DFT results

Cu3GeSe2S2 [C2] by r2SCAN meta-GGA → elastic constant (C11) 120 GPa, elastic constant (C12) 67.2 GPa, elastic constant (C13) 52.1 GPa, elastic constant (C22) 101 GPa, elastic constant (C23) 66.6 GPa, elastic constant (C33) 117 GPa
zirconium copper germanide ZrCu2Ge2 [I4/mmm] by r2SCAN meta-GGA → nearest neighbours (Cu–Ge) 2.39 Å, nearest neighbours (Zr–Ge) 2.95 Å
sodium titanium oxide NaTi4O8 [P-1] by HSE06 hybrid DFT → calculated band gap 1.04 eV
intermetallic MnNi4Cu3 [P2/c] by r2SCAN meta-GGA → electrons per atom (filled shells, Mn 3d) 5.7, band centre from the Fermi level (filled shells, Mn 3d) -2.87 eV, electrons per atom (filled shells, Ni 3d) 8.9, band centre from the Fermi level (filled shells, Ni 3d) -1.88 eV, electrons per atom (filled shells, Cu 3d) 9.7, band centre from the Fermi level (filled shells, Cu 3d) -3.14 eV
Ge3La6S2Se [C2/m] by r2SCAN+rVV10 → absorption of a small sphere in water (400 to 700 nm) 15 μm²/μm³, absorption of a small sphere in water (700 to 1350 nm) 7.9 μm²/μm³
K4AgCl6 [P4/mnc] by HSE06 hybrid DFT → calculated band gap 1.17 eV
molybdenum selenide Mo15Se19 [R-3c] by r2SCAN meta-GGA → formation energy -0.58 eV per atom
sodium vanadium chloride Na2VCl6 [P2_1/c] by r2SCAN+U → other spins edge below the valence band top 0.38 eV, other spins edge above the conduction band bottom 0.81 eV
MgIr2Ga3 [Cmmm] by r2SCAN meta-GGA → states at Fermi level with spin-orbit coupling 0.27 per eV per atom
intermetallic La2YPt2 [P4/mbm] by r2SCAN meta-GGA → absorption of a small sphere in water (400 to 700 nm) 20 μm²/μm³, absorption of a small sphere in water (700 to 1350 nm) 5.2 μm²/μm³
intermetallic WGa4 [Im-3m] by r2SCAN meta-GGA → states at the Fermi level 0.045 per eV per atom
Ca2Pd2Cu [Immm] by r2SCAN meta-GGA → formation energy -0.57 eV per atom
zirconium ruthenium indium boride Zr2Ru5InB2 [P4/mbm] by r2SCAN meta-GGA → volume 14.0 Å³ per atom
intermetallic Y3ScIr4 [P4/mmm] by r2SCAN meta-GGA → colour CIELAB (L*) 78, colour CIELAB (a*) 5, colour CIELAB (b*) 25, colour CIELAB (C*) 26
intermetallic Y6AgAu5 [Cmmm] by r2SCAN meta-GGA → mean Bader basin volume (Y) 15.8 Å³, mean Bader basin volume (Ag) 27.3 Å³, mean Bader basin volume (Au) 31.1 Å³
Ag2BaGeSSe3 [Cm] by HSE06 hybrid DFT → calculated band gap 1.05 eV
KCeF4 [Pnma] by r2SCAN+U → magnetisation 0.13 T
intermetallic Ti6MoPd [I4/mmm] by r2SCAN meta-GGA → wavelength (dip in reflectance) 400 nm, reflectance (dip in reflectance) 52 %
C12H9ClN4O3 [Cc] by r2SCAN+rVV10 → mean Bader charge (C) 0.30 e, mean Bader charge (H) 0.19 e, mean Bader charge (O) -0.77 e, mean Bader charge (N) -0.69 e, mean Bader charge (Cl) -0.22 e
PdCl3 (palladium trichloride) [C2/c] by r2SCAN meta-GGA → electrons per atom (filled shells, Pd 4d) 8.5, band centre from the valence band top (filled shells, Pd 4d) -2.97 eV, electrons per atom (filled shells, Cl 3p) 5.3, band centre from the valence band top (filled shells, Cl 3p) -2.46 eV
cesium potassium americium chloride Cs2KAmCl6 [Fm-3m] by r2SCAN+rVV10 → electron effective mass 18.00 electron masses
Zn3In2O6 [P1] by r2SCAN meta-GGA → elastic constant (C11) 230 GPa, elastic constant (C12) 144 GPa, elastic constant (C13) 107 GPa, elastic constant (C22) 234 GPa, elastic constant (C23) 107 GPa, elastic constant (C33) 176 GPa
As3FeO9 [Cc] by r2SCAN+U → mean Bader basin volume (Fe) 7.6 Å³, mean Bader basin volume (As) 8.0 Å³, mean Bader basin volume (O) 16.2 Å³
intermetallic V2Ni6Cu [P4_2/mnm] by r2SCAN meta-GGA → interband ε2 (0.5 eV) 57, interband ε2 (0.75 eV) 56, interband ε2 (1 eV) 55, interband ε2 (1.25 eV) 51, interband ε2 (1.5 eV) 46, interband ε2 (2 eV) 43
F2PoRa2 [I4/mmm] by HSE06 hybrid DFT → calculated least direct gap 2.60 eV, calculated band gap with spin-orbit coupling 1.83 eV, calculated least direct gap with spin-orbit coupling 1.83 eV
Cs3KZn2Cl8 [P-3m1] by HSE06 hybrid DFT → calculated least direct gap 6.16 eV, calculated band gap with spin-orbit coupling 6.12 eV
K2SeTe2U [C2/m] by r2SCAN+rVV10 → magnetisation 0.11 T, spin polarisation at Fermi level 100 %
ordered Li2Se0.8S0.2 [R-3m] by r2SCAN meta-GGA → formation energy -1.44 eV per atom
tantalum aluminum germanide Ta6AlGe [Pm-3] by r2SCAN meta-GGA → field gradient Vzz (Ta) -15.0 ×10²¹ V/m², field gradient's asymmetry (Ta) 0.78, quadrupole coupling size (Ta) 1151 MHz, highest NQR line (Ta) 231 MHz, field gradient Vzz (Al) 0.00 ×10²¹ V/m², field gradient Vzz (Ge) 0.00 ×10²¹ V/m²
cesium palladium hydride Cs3PdH5 [P4/mbm] by r2SCAN meta-GGA → shear modulus 5.6 GPa, Young's modulus 14.8 GPa, Poisson ratio 0.32, density 4.05 g/cm³, hydrostatic bulk modulus 13.6 GPa, universal anisotropy index 1.3
lanthanum manganese iron silicide LaMnFeSi2 [I-4m2] by HSE06 hybrid DFT → calculated band gap 0.00 eV
barium iridium oxide Ba2IrO4 [I4/mmm] by r2SCAN meta-GGA → electrons per atom (filled shells, Ba 5p) 5.9, band centre from the Fermi level (filled shells, Ba 5p) -12.09 eV, electrons per atom (filled shells, Ir 5d) 6.7, band centre from the Fermi level (filled shells, Ir 5d) -3.77 eV, electrons per atom (filled shells, O 2p) 5.1, band centre from the Fermi level (filled shells, O 2p) -3.59 eV